Formula  Functional  Remark  Bond dissociation energy at 0 K [eV]
the gas-phase dissociation NbF4(OiPr) → NbF3(OiPr) + F  PBE0-D3(BJ)//ωB97X-D3(BJ)  not checked against measurements  5.27